Simulation summary

According to PBEsol on rescaled r²SCAN geometries, an unsupported 1.3-nm-thick nanosheet with (0001) faces, made of hexagonal tantalum mononitride (space group P-6m2, hexagonal) (9 atomic planes, Ta termination on each side, ordered O adsorption on the top surface at 6.7 atoms nm⁻², [11-20] transport at 300 K) (remark: not checked against measurements; a slightly lower magnetic state may exist) has a ballistic conductance per width of 7.98 G₀/nm, a ballistic conductance per cross-sectional area of 0.478 ×10¹⁵ S/m², a ratio to the bulk's ballistic conductance per area of 10.3 and a ratio to the bulk's conductivity (at the same constant relaxation time) of 9.86.
At the RPBE on rescaled r²SCAN geometries level, an unsupported 0.52-nm-thick nanosheet with (0001) faces, made of trigonal Pt₂Al₃ (space group P-3m1, trigonal) (slab of 5 atomic planes cleaved to leave Al 0.97 Å above the underlying Pt plane on each face, conduction along [11-20] at 300 K) (remark: not checked against measurements) shows a ballistic conductance per width (Fermi level shifted by -0.2 eV) of 4.20 G₀/nm, a ballistic conductance per width (Fermi level shifted by -0.1 eV) of 5.06 G₀/nm, a ballistic conductance per width (Fermi level shifted by +0.1 eV) of 3.36 G₀/nm and a ballistic conductance per width (Fermi level shifted by +0.2 eV) of 2.63 G₀/nm.
According to RPBE on rescaled r²SCAN geometries, an unsupported 1.16-nm-thick nanosheet with (101) faces, made of tetragonal Al₃Hf (space group I4/mmm, tetragonal) (D0_22, 13-layer slab, both surfaces Al-terminated, cleavage plane 0.90 Å above the next Al plane, T = 300 K, transport along [010]) (remark: not checked against measurements; partly reconstructed from the ideal cut) has a ballistic conductance per width of 5.65 G₀/nm, a ballistic conductance per cross-sectional area of 0.371 ×10¹⁵ S/m², a ratio to the bulk's ballistic conductance per area of 0.727 and a ratio to the bulk's conductivity (at the same constant relaxation time) of 0.613.
According to RPBE on rescaled r²SCAN geometries, an unsupported 1.24-nm-thick nanosheet with (010) faces, made of orthorhombic titanium disilicide (space group Fddd, orthorhombic) (18-atomic-layer slab, a shortest and c longest, Si termination on both sides, each cut 0.72 Å above the next Ti plane, ordered O overlayer adsorbed on the top side at a coverage of 4.9 atoms nm⁻², T = 300 K, I ∥ [100]) (remark: not checked against measurements) has a ballistic conductance per width of 8.35 G₀/nm, a ballistic conductance per cross-sectional area of 0.519 ×10¹⁵ S/m², a ratio to the bulk's ballistic conductance per area of 0.784, a ratio to the bulk's conductivity (at the same constant relaxation time) of 0.557 and a ratio to the clean film's ballistic conductance (along the same crystal direction) of 0.905.
At the PBEsol on rescaled r²SCAN geometries level, an unsupported 1.25-nm-thick nanosheet with (110) faces, made of cubic platinum dialuminide (space group Fm-3m, cubic) (at 300 K, for charge transport in the [1-10] direction in a slab of 6 atomic planes) (remark: not checked against measurements) shows a ballistic conductance per width of 10.4 G₀/nm, a ballistic conductance per cross-sectional area of 0.645 ×10¹⁵ S/m², a ratio to the bulk's ballistic conductance per area of 0.724 and a ratio to the bulk's conductivity (at the same constant relaxation time) of 0.525.
According to RPBE on rescaled r²SCAN geometries, an unsupported 1.13-nm-thick nanosheet with (11-20) faces, made of hexagonal molybdenum phosphide (space group P-6m2, hexagonal) (7-atomic-layer slab, ordered Cl adsorption on the top side at a coverage of 5.6 × 10¹⁴ atoms/cm², conduction along [1-100] at 300 K) (remark: not checked against measurements; functionals differ widely on its moments; the adsorbed atoms are so close that they probably repel and overlap) has a ballistic conductance per width (Fermi level shifted by -0.2 eV) of 3.68 G₀/nm, a ballistic conductance per width (Fermi level shifted by -0.1 eV) of 3.67 G₀/nm, a ballistic conductance per width (Fermi level shifted by +0.1 eV) of 4.16 G₀/nm and a ballistic conductance per width (Fermi level shifted by +0.2 eV) of 4.14 G₀/nm.
According to r²SCAN, a free-standing 0.39 nm thick (010) film of Cu3Al (space group Pmmn) (with the a axis shorter than b, 3 atomic layers, both faces Al/Cu-terminated, 300 K, current along [001]) (remark: not checked against measurements) has a ballistic conductance per width (Fermi level shifted by -0.2 eV) of 5.12 G₀/nm, a ballistic conductance per width (Fermi level shifted by -0.1 eV) of 4.65 G₀/nm, a ballistic conductance per width (Fermi level shifted by +0.1 eV) of 3.73 G₀/nm and a ballistic conductance per width (Fermi level shifted by +0.2 eV) of 2.91 G₀/nm.
At the PBEsol + non-self-consistent spin-orbit coupling on rescaled r²SCAN geometries level, an unsupported 0.42-nm-thick nanosheet with (110) faces, made of cubic osmium monosilicide (space group Pm-3m, cubic) (at 300 K, for charge transport in the [1-10] direction in a slab of 2 atomic planes) (remark: not checked against measurements) shows a ballistic conductance per width of 4.62 G₀/nm, a ballistic conductance per cross-sectional area of 0.862 ×10¹⁵ S/m², a ratio to the bulk's ballistic conductance per area of 2.52 and a ratio to the bulk's conductivity (at the same constant relaxation time) of 1.28.
According to r²SCAN, an unsupported 0.42-nm-thick nanosheet with (110) faces, made of tetragonal zirconium trialuminide (space group I4/mmm, tetragonal) (D0₂₃, 3 layers, double-sided Al termination, 300 K, conduction along [1-10]) (remark: not checked against measurements; partly reconstructed from the ideal cut) has a ballistic conductance per width (Fermi level shifted by -0.2 eV) of 4.11 G₀/nm, a ballistic conductance per width (Fermi level shifted by -0.1 eV) of 3.54 G₀/nm, a ballistic conductance per width (Fermi level shifted by +0.1 eV) of 2.50 G₀/nm and a ballistic conductance per width (Fermi level shifted by +0.2 eV) of 2.77 G₀/nm.
According to PBEsol + non-self-consistent spin-orbit coupling on rescaled r²SCAN geometries, an unsupported 3.92-nm-thick nanosheet with (0001) faces, made of trigonal ditantalum nitride (space group P-3m1, trigonal) (slab of 24 atomic planes cleaved to leave Ta 1.26 Å above the underlying N plane on each face, conduction along [11-20] at 300 K) (remark: not checked against measurements) has a ballistic conductance per width of 24.6 G₀/nm, a ballistic conductance per cross-sectional area of 0.489 ×10¹⁵ S/m², a ratio to the bulk's ballistic conductance per area of 0.747 and a ratio to the bulk's conductivity (at the same constant relaxation time) of 0.600.
According to PBEsol on rescaled r²SCAN geometries, a free-standing 0.84 nm thick (11-20) film of Pd2Al3 (space group P-3m1) (4 atomic layers, 300 K, current along [1-100]) (remark: not checked against measurements) has a ballistic conductance per width (Fermi level shifted by -0.2 eV) of 6.94 G₀/nm, a ballistic conductance per width (Fermi level shifted by -0.1 eV) of 6.62 G₀/nm, a ballistic conductance per width (Fermi level shifted by +0.1 eV) of 7.17 G₀/nm and a ballistic conductance per width (Fermi level shifted by +0.2 eV) of 6.96 G₀/nm.
At the RPBE on rescaled r²SCAN geometries level, a free-standing 1.19 nm thick (110) film of ZrSi2 (space group Cmcm) (20 atomic layers, both faces Si-terminated and cut 0.37 Å above the next Si layer, 300 K, current along [1-10]) (remark: not checked against measurements) shows a ballistic conductance per width (Fermi level shifted by -0.2 eV) of 3.53 G₀/nm, a ballistic conductance per width (Fermi level shifted by -0.1 eV) of 3.21 G₀/nm, a ballistic conductance per width (Fermi level shifted by +0.1 eV) of 3.88 G₀/nm and a ballistic conductance per width (Fermi level shifted by +0.2 eV) of 3.70 G₀/nm.